According to r²SCAN, monoclinic Pd<sub>2</sub>O<sub>3</sub> (C2/m, monoclinic) has a volume of 11.3 Å³/atom.
At the r²SCAN level, orthorhombic Ni<sub>12</sub>GeB<sub>5</sub> (Immm, orthorhombic) shows a volume of 9.2 Å³/atom.
According to r2SCAN+rVV10, FrPbI2Br (P4/mmm) has a volume of 46.5 Å³/atom.
According to r²SCAN, triclinic La<sub>8</sub>Si<sub>5</sub>ON<sub>14</sub> (P-1, triclinic) has a volume of 14.6 Å³/atom.
At the r²SCAN level, tetragonal Ba<sub>2</sub>Ag<sub>3</sub>AlSn<sub>4</sub> (P-4m2, tetragonal) shows a volume of 26.7 Å³/atom.
According to r2SCAN+rVV10, monoclinic TlPb<sub>2</sub>YBr<sub>8</sub> (P2/m, monoclinic) has a volume of 36.0 Å³/atom.
At the r²SCAN level, rhombohedral Na<sub>3</sub>Sc<sub>3</sub>TiS<sub>8</sub> (R-3m, rhombohedral) shows a volume of 20.9 Å³/atom.
At the r²SCAN level, Ni5CuIn2 (Pbam) shows a volume of 12.8 Å³/atom.
According to r²SCAN, Nb3CoAl3Ge2 (P-62m) has a volume of 15.1 Å³/atom.
At the r2SCAN+U level, Cs2Cu3VF12 (C2/m) shows a volume of 15.8 Å³/atom.
At the r²SCAN level, hexagonal Ca<sub>2</sub>MgIn<sub>6</sub> (P6/mmm, hexagonal) shows a volume of 25.9 Å³/atom.
At the r²SCAN level, tetragonal Ti<sub>4</sub>PdSi (P4/mcc, tetragonal) shows a volume of 16.3 Å³/atom.